Within r2SCAN ΔSCF, a metal with a share of the trapped electrons at an O vacancy holding one H (charge -1; with two electrons trapped on metals) in amorphous In-Ga-Zn oxide (In:Ga:Zn = 4:2:3) (remark: not checked against measurements; a learned potential made the glass; without the cell's charged background, about 0.2 eV higher per unit of positive charge; most sites may ionize in a larger cell; some sites include a lasting rearrangement of the glass; most sites are probably less stable than at charge +1) is found to have an average Ga 2p chemical shift at 5 gallium sites from the mean gallium binding energy in the defect-free film of -0.50 eV, a ΔEB(Ga 2p) relative to the Ga average in the defect-free film (minimum of 5 Ga sites) of -0.62 eV, a Ga 2p BE shift vs. the defect-free film's Ga mean (highest of 5 sites occupied by Ga) of -0.21 eV, an average In 3d chemical shift at 27 indium sites from the mean indium binding energy in the defect-free film of -0.42 eV, a ΔEB(In 3d) relative to the In average in the defect-free film (minimum of 27 In sites) of -0.99 eV and an In 3d BE shift vs. the defect-free film's In mean (highest of 27 sites occupied by In) of 0.17 eV. Within HSE06, Pd on Zn's site in wurtzite ZnO (P63mc) (charge 0, spin 1, about Cs symmetry, nucleus: Zn with 4 O at 1.97 to 1.98 Å, 3.2 Å from the atom with the most spin) (remark: the isotropic part lacks core polarization) is found to have a zinc-67 hyperfine interaction along the principal axis of weakest coupling of -1.85 MHz, a zinc-67 hyperfine interaction along the principal axis of intermediate coupling strength of -2.13 MHz and a ⁶⁷Zn A-tensor principal value (largest by magnitude) of -2.55 MHz. Within HSE06, a Sc_Al center in zinc-blende aluminum antimonide is found to have a nearest-neighbour distance dNN of Sc (neighbour: Sb), charge 0 of 2.79 Å and a Sc off-site displacement, q = 0 of 0.13 Å. Within rev-vdW-DF2, the reaction Ru(C6H6)(tmm)* → Ru(CH2C(CH)CH2)(C6H6)* + H* on Ru(0001) precovered with 7.5 CO per nm² (1.59 nm² cell, tmm: trimethylenemethane) (remark: this method missed its lab check on clean surfaces' barriers) is found to have an activation energy from the adsorbed reactant of 0.43 eV and a transition-state destabilization relative to the clean surface, both energies referenced to the gas (positive = less stable) of -0.38 eV. Within RPBE//rev-vdW-DF2, CH2C(O)CHC(CH2)O* on Rh(100) (remark: the same calculation in rev-vdW-DF2 missed its lab check) is found to have an energy of formation from CH4(g), H2O(g) and H2(g) of 6.66 eV. The etch step (*O)ZrF3 + HF(g) → *OH + ZrF4(g) (HF breaking the last Zr-O back bond; once the site has reacted with 2 HF; Zr in place of the reacting Si atom; the site also has a dative bond to *OH) on (101)-oriented α-cristobalite SiO2 with 4.9 single surface silanol groups per square nanometer (1.63 nm² cell) was studied in HSE06-D3(BJ)//r2SCAN+rVV10 with a ωB97M-V cluster correction (remark: r2SCAN+rVV10 missed its lab check on barriers; the saddle may be that of another motion), where its Ea (from the adsorbed state) equals 0.74 eV, its transition-state energy minus the sum of the isolated reactant energies equals 0.21 eV, its activation energy Ea of the reverse reaction from an intermediate equals 0.95 eV and its overall reaction barrier, taken as the greatest climb from any state to a later one on the energy profile including desorption equals 1.81 eV. A Si_N center in Ta5N6 (P6_3/mcm) was studied in PBEsol on r2SCAN geometries (remark: not checked against measurements), where its defect formation energy of dissolved Si, chemical potentials set by bulk Si and N2 equals 4.46 eV. Within PBEsol ΔSCF on r2SCAN geometries, an added Cl atom (bonded to 6 Ti at 2.33 to 2.49 Å; 0.9 Å into the electrode from the electrode's outer plane that the polarization points towards) at Cl on N's site (0.9 Å into the electrode from the electrode's outer plane that the polarization points towards) in a stack of TiN(111)/orthorhombic Hf0.5Zr0.5O2/TiN(111) stack with 5.6 additional O atoms per nm² (remark: atoms' shifts narrowly missed their lab check; one small model of the interface; the oxide has a head-to-head domain wall) is found to have a Fermi-level-referenced Cl 2p3/2 binding energy (calibrated with one measured line) of 201.53 eV.